With B2GP-PLYP-D3(BJ)//ωB97X-D3(BJ), we obtain for the gas-phase dissociation GeH2(py) → GeH2 + pyridine (py: pyridine) (remark: not checked against measurements) a bond strength (BDE, 0 K) of 1.12 eV. Calculations on a Zr atom (bonded to 3 N and C, and to 3 O of the surface) of intact adsorbed ZrCp(NMe2)3 on bare α-Al2O3(0001) (coverage 0.73 per nm²) with r2SCAN on r2SCAN+rVV10 geometries (remark: partly dissociated, with a bond stretched by over 18%; at best metastable, as a reacted form is lower) yield a ground-state q_Bader(Zr) of 2.43 e, a Bader charge of Zr with the core hole (hole charge included) of 2.29 e and a Bader electron gain ΔN of the adsorbate in response to core ionization (overestimates the transferred charge) of 0.31. With r2SCAN-D4/SMD//B3LYP-D4 with no outer waters, we obtain for ligand substitution in aqueous medium ([Hf(OH)₄(H₂O)₂] + C₆H₈O₇ ⇄ [Hf(C₆H₅O₇)(OH)(H₂O)₃] + 2 H₂O) (ligand, in any protonation state: citrate) (remark: not checked against measurements, and ωB97M-V/SMD's mean absolute error on binding constants is 8.1 log units) a log10 equilibrium constant (25 °C) of 13.1. With B2GP-PLYP-D3(BJ)//ωB97X-D3(BJ), we obtain for the gas-phase dissociative electron attachment e⁻ + Ti(iPr)Cl3 → TiCl3 + iPr⁻ (remark: not checked against measurements) a thermochemical onset at 0 K of 2.53 eV. Calculations on CN on N-precovered Rh(111) (6.0 N/nm²) (1.01 nm² surface supercell) with rev-vdW-DF2 (remark: the layer has a lower arrangement that the search missed) yield a closest C(ads)–Rh(surf) contact of 1.96 Å, a closest N(ads)–Rh(surf) contact of 2.41 Å and an intra-adsorbate C–N bond length of 1.20 Å. Calculations on Ga substituting for Al at the 180° domain wall on (10-10) in wurtzite AlN (zigzag-type IDB*, defect charge state 0, defect coverage of one per 185 Å² of wall) with PBEsol on r2SCAN+rVV10 geometries (remark: not checked against measurements) yield a defect–wall interaction energy, with attraction counted as positive of 0.001 eV and an energy difference between the two domains (absolute value) of 0.000 eV. With r2SCAN on PBEsol geometries, we obtain for Mo₆₅P₃₅ with an amorphous structure (melt-quench model) (remark: a learned potential made the glass) an approximate relative weight of Mo states in the projected DOS at EF of 96 % and an approximate relative weight of P states in the projected DOS at EF of 4 %. With BEEF-vdW on rev-vdW-DF2 geometries, we obtain for an ordered monolayer of the phosphonic acid C10H6F17O3P (R-PO(OH)2 → RPO3H* + ½ H2, R = 1H,1H,2H,2H-perfluorodecyl) on adsorbate-free Ag(111) surface (packing density 2.78 molecules/nm², 1 per supercell) (remark: this kind of calculation missed its lab check; such changes were mostly too negative) a coating-induced work function change of 1.09 eV. With RPBE, we obtain for interstitial C at the (112)[1-10] symmetric tilt grain boundary in C11b WSi2 (one solute atom per 0.82 nm²) (remark: not checked against measurements) an E_seg at the most stable site, relative to a bulk WSi₂ interstitial site (negative = bound) of -2.09 eV. Calculations on the isolated neutral Mg–Sc diatomic system (energy: CM frame, scattering: classical, potential: repulsive part, state: lowest found) with scalar-relativistic CCSD(T) (remark: not checked against measurements; less sure, as one determinant describes the pair poorly) yield a momentum-transfer cross section at 100 eV of 3.19 Å², a momentum-transfer cross section at 300 eV of 1.63 Å², a momentum-transfer cross section at 1000 eV of 0.725 Å² and a momentum-transfer cross section at 3000 eV of 0.313 Å². With rev-vdW-DF2, we obtain for a layer of adsorbed (CH₃)₃CN on silicon-terminated Mo₃Si (110) (1.35 nm² surface supercell) (remark: not checked against measurements; the surface itself rearranges; a forced packing, past saturation) an adlayer formation energy per adsorbate at 4.4 nm⁻², from CH₄(g), NH₃(g) and H₂(g) of 3.00 eV and an adlayer formation energy per adsorbate at 5.2 nm⁻², from CH₄(g), NH₃(g) and H₂(g) of 3.72 eV. With r2SCAN+rVV10, we obtain for Cu(111) under 3% of biaxial compression a d-band center εd (top-layer Cu, vs. EF) of -2.75 eV. Calculations on antipolar o-Hf₀.₅Zr₀.₅O₂ (Pbca) with 6.25% anion-site N doping compensated by V_O on 3.12% of O sites (0 GPa, Hf₁₆Zr₁₆O₅₈N₄ quasirandom supercell, single configuration) with r2SCAN+rVV10 yield an effective number of nearest neighbors of N of 3.7 and an average length of bonds to N of 2.158 Å. With r²SCAN, we obtain for diffusion of the Mg_Ta-V_Ta complex in bcc elemental tantalum (path: the lowest for long-range travel) (remark: a rival form or path lies close; the same calculation in PBEsol missed its lab check) a lowest principal value of the migration dipole tensor, P_saddle − ⟨P_ground⟩ with the ground state averaged over its orientations (positive when it dilates the lattice) of -3.3 eV, a ΔP2 (ΔP1 ≤ ΔP2 ≤ ΔP3), principal values of the saddle-point elastic dipole minus the orientation-averaged ground-state dipole, positive = expansive of 1.5 eV and a largest principal value of the saddle-point elastic dipole tensor relative to the orientationally averaged ground-state dipole tensor (positive for lattice expansion) of 3.3 eV. With scalar-relativistic r2SCAN, we obtain for the isolated neutral K–Fe diatomic system (ΔE = E_pair − ΣE_atom, lowest electronic state identified) (remark: not checked against measurements) an interaction energy at a separation of 1.1 Å of 42.52 eV, an interaction energy at a separation of 1.2 Å of 27.35 eV, an interaction energy at a separation of 1.3 Å of 17.52 eV, an interaction energy at a separation of 1.4 Å of 11.26 eV, an interaction energy at a separation of 1.5 Å of 7.367 eV and an interaction energy at a separation of 1.6 Å of 5.019 eV. Calculations on the 96 O atoms in underdense amorphous InGaZnO₄ of density 5.53 g/cm³ (pristine, quenched model 1) with r²SCAN (remark: not checked against measurements; a learned potential made the glass) yield an average initial-state O 1s binding energy shift of the 4 atoms bonded to 1 In and 3 Zn, relative to the average over all O atoms of 0.21 eV. With rev-vdW-DF2 on r2SCAN+rVV10 geometries, we obtain for the reaction Si-CH3 + HCl → Si-Cl + CH4 of one molecule with one Si-CH3 bond in porous carbon-doped oxide (SiCOH) with a methyl-to-silicon ratio of 2:3 (Si₂₇C₁₈O₄₅H₅₄ supercell) (typical-bond average, N = 3) (remark: the same calculation in r2SCAN+rVV10 missed its lab check on reaction energies; the glass is a bond-switching model) a net reaction energy (zero at infinitely separated molecule and glass, byproduct evolved as free gas, exothermic negative) of -0.94 eV. With r2SCAN+rVV10, we obtain for one CO2 molecule in amorphous SiO₂ network (most favorable site in one cell, center to nearest glass atom 2.98 Å before insertion, shortest contact after insertion 2.85 Å for O–O) (remark: not checked against measurements; a learned potential made the glass) an insertion energy (from the gas phase, negative when bound) of -0.45 eV and an E_sol(with ZPE) − E_sol(without ZPE) of 0.03 eV. With LDA + Kubo-Greenwood on PBEsol geometries, we obtain for titanium atoms randomly occupying aluminum lattice sites in titanium trialuminide (I4/mmm, No. 139) (DO22 structure, 6.2 defects/100 lattice sites = 8% of Al positions, stationary atoms, avg. over all directions) (remark: not checked against measurements) a residual electrical resistivity of 141 μΩ·cm and a specific residual resistivity of the defects ρ0/c of 23 μΩ cm per % of sites. With transition-state theory on optB88-vdW//r2SCAN+rVV10, we obtain for the reaction [C5H7O2]* + Zr(NMe2)4 → NMe2* + [C5H7O2]Zr(NMe2)3* (Zr(NMe2)4 = tetrakis(dimethylamido)zirconium) at a full inhibitor layer of acetylacetone (enol) (bound by Hacac → C5H7O2* + ½ H2; 3.4 per nm²), less one molecule per cell, on clean TiN(100) (surface cell area 1.78 nm², p = 10 Pa) (remark: not checked against measurements; other bonds change too; with estimated vibrations) a common logarithm of the rate coefficient for the reverse process (per second) at 250 °C of 2.4. With HSEsol, we obtain for the zinc vacancy neighboring the hydrogen interstitial (V_Zn–Hᵢ) in wurtzite zinc monoxide (P6₃mc, No. 186) (minimum-energy configuration at every charge state) (remark: not checked against measurements) a lowest principal value of the force dipole tensor at defect charge q = 0 (positive when it dilates the crystal) of -0.3 eV, a middle principal value of the elastic dipole tensor Pij at q = 0 (positive = expands the crystal) of 1.0 eV and an elastic dipole tensor, max. principal value (q = 0, > 0 for expansion) of 1.7 eV. Calculations on interstitial Pt in beta-Si3N4 (P63/m) (in its lowest form at each charge) with DD-r2SCAN (remark: not checked against measurements) yield a charge-state transition level (0/+1) referenced to the VBM of 2.50 eV, a rate of change with pressure of ET − EV for the (+1/0) level of -1 meV/GPa and a d(EC − ET)/dp, +1/0 level of 15 meV/GPa. With RPBE on r2SCAN geometries, we obtain for Ru substituted at the W position in non-crystalline W₃₉Si₂₃N₃₈ (avg. over sites) (remark: not checked against measurements; a learned potential made the glass; some hops differ from the host atom's; sites were chosen for an easy hop of the host's atom) a dopant–vacancy pair binding energy, adjacent W vacancy, positive if attractive of 0.00 eV and a Q − Q_self for the vacancy hop, with W as the self-diffusing atom (barrier difference less binding) of -0.19 eV. Calculations on the reaction HfI4 → HfI3* + I* on amorphous WO3 with 4.1 OH per nm² (a model of tungsten's native oxide) (1.46 nm² cell) with r2SCAN+rVV10 (remark: not checked against measurements; one patch of a glass that a learned potential made) yield an energy of the adsorbed products relative to the separated reactants of -1.25 eV. With r2SCAN+rVV10//rev-vdW-DF2, we obtain for the reaction IrCp(CO)2* + H* → Ir(CO)2* + CpH* on Al/Ir-terminated IrAl(110) (remark: this method puts whole depositions too far uphill) a surface reaction energy ΔE, each adsorbate in its own cell of -0.30 eV. Calculations on a substitutional tin atom neighboring a silicon interstitial (Sn_Si–Siᵢ) in c-elemental silicon (charge +1, spin 1/2, about Cs symmetry, nucleus: Si with 4 Si at 2.35 to 2.44 Å and 1 Sn at 2.68 Å, 2.43 Å from the atom with the most spin, mean of 2 alike) with DD-PBE0 on HSE06 geometries (remark: this charge is never the stable one; the isotropic part lacks core polarization) yield a ²⁹Si isotropic hyperfine coupling constant of -34.6 MHz and an anisotropic part b of the silicon-29 hyperfine interaction (where A∥ = a + 2b) of -2.96 MHz. Calculations on the reaction Ru(dmbd)* + O* → Ru(CH3C(CH)C(CH2)CH3)* + OH* on Ru(0001) (dmbd: 2,3-dimethylbutadiene) with RPBE//rev-vdW-DF2 (remark: this method puts whole depositions too far uphill) yield a surface reaction energy ΔE, each adsorbate in its own cell of 1.05 eV. Calculations on dissociative electron capture by SiI yielding Si⁻ + I in the gas phase with PBE0-D3(BJ)//ωB97X-D3(BJ) (remark: not checked against measurements) yield a thermochemical onset at 0 K of 1.69 eV. With RPBE//r2SCAN+rVV10, we obtain for the reaction Zn(CO)2* + 2 Cl* → Zn vacancy + ZnCl2(CO)2(g) at a top Zn atom (originally bonded to 4 Cl) on δ-ZnCl2(100) (1.82 nm² cell) (remark: not checked against measurements; a state may be metastable) an E_des(etch product) of 0.27 eV. With r2SCAN+rVV10, we obtain for NaCl-type AlN with 12.5% Mg and 12.5% Ti substitution on the cation sublattice (0 GPa, Al₃₆Mg₆Ti₆N₄₈ quasirandom supercell, single configuration) an average QTAIM atomic charge of Al of 2.54 e, an average QTAIM atomic charge of Ti of 2.10 e, an average QTAIM atomic charge of Mg of 1.71 e and an average QTAIM atomic charge of N of -2.38 e. With r2SCAN + T-matrix and Boltzmann transport, we obtain for a zinc substitutional on gallium (ZnGa) in beta-gallium sesquioxide (1 × 10²⁰ defects per cm³ on tetrahedral gallium sites, each of charge -1, excluding scattering by free electrons and holes, mean over crystal directions) (remark: this method missed its lab check on dopants that give free carriers) a κL (300 K, defect mass perturbation only) of 18.7 W/m·K. Calculations on the isolated neutral F–Cl diatomic system (ΔE = E_pair − ΣE_atom, lowest electronic state identified) with scalar-relativistic MP2 (remark: not checked against measurements) yield an interaction energy at a separation of 1.4 Å of -1.700 eV and an interaction energy at a separation of 1.5 Å of -2.562 eV.